Al2AsSb (P-4m2), +2% biaxial strain in the (001) plane; GW (G0W0@PBE); computed Eg (direct) 0.942 eV
ZnCdSn2O6 (R3); DFT (r2SCAN); harmonic mean of the directional hole effective masses 2.748 m₀
orthorhombic CoPdGeSi (Pmm2); DFT (PBE) (remark: doubtful); DOS within ~0.2 eV of EF 0.527 states/eV per atom
monoclinic GeTi2O6 (C2); DFT (PBE) (remark: without LO-TO splitting); maximum zone-center phonon frequency (no LO-TO splitting) 943 cm⁻¹
trigonal InGa2SbAs2 (P3m1); SevenNet-l3i5 (machine-learned potential); bulk modulus K 44 GPa
trigonal Nb4WCN4 (P3m1); DFT (PBE); DOS within ~0.2 eV of EF 0.216 states/eV per atom
MgCdSn2O6 (R3); DFT (r2SCAN); computed energy band gap 2.39 eV
rhombohedral scandium oxide (Sc2O3) (R-3c), at the lattice parameters of Y2O3; DFT (PBEsol); average electron effective mass 2.03 m₀
CsLaNi4As4 (C2/m); DFT (PBEsol); DOS within ~0.2 eV of EF 0.672 states/eV per atom
wurtzite indium phosphide; SevenNet-l3i5 (machine-learned potential); enthalpy of formation -0.21 eV per atom; vs observed: InP (F-43m): formation enthalpy = -88.7 kJ/mol (298 K)
rhombohedral PtNi6 (R-3m), AFM, alternating (11-20) planes; DFT (PBE); computed energy band gap 0.00 eV
monoclinic MgSn5O6 (Pm); GW (G0W0@PBE); computed Eg (direct) 1.957 eV
half-Heusler ZrPtGe (F-43m), on the lattice of TiPtGe; DFT (PBE); static relative permittivity 19.1
tetragonal LaIrGe3 (I4mm), 2 GPa; DFT (r2SCAN) (remark: without LO-TO splitting); maximum zone-center phonon frequency (no LO-TO splitting) 258 cm⁻¹
orthorhombic Ga2AlAs3 (Imm2), +4.5% isotropic strain within the (001) plane; DFT (PBEsol); min. optical phonon freq. at Γ (imag. as negative) 77.53 cm⁻¹
orthorhombic TiVGa5 (Pmc21), +1% isotropic strain within the (010) plane; DFT (r2SCAN); computed energy band gap 0.00 eV
rhombohedral InGaO3 (R32), under biaxial strain of -1.5% in the (11-20) plane, other dimensions fixed; DFT (PBE); average electron effective mass 0.18 m₀
MgB2H8, two-dimensional (2D) nanosheet; DFT (PBEsol); electron affinity χ 3.13 eV
tetragonal ordered Sc0.25In0.25Al0.5N (P4/mmm); DFT (PBE) (remark: doubtful: it includes the strain energy of another functional's geometry); enthalpy of formation -0.80 eV per atom
tetragonal CSi9 (I-4); DFT (PBEsol); computed energy band gap 0.65 eV
orthorhombic zirconium disulfide (ZrS2) (Pca21); DFT (PBEsol); min. optical phonon freq. at Γ (imag. as negative) 86.06 cm⁻¹
trigonal Ge2Sc2S5 (P-3m1); DFT (LDA); enthalpy of formation -1.33 eV per atom
ScAlN2 (C2/m); DFT (PBEsol); enthalpy of formation -1.61 eV per atom
monoclinic LiAgP2S6 (C2), -1% isotropic strain within the (010) plane; PW91 (remark: doubtful); harmonic mean of the directional hole effective masses 0.957 m₀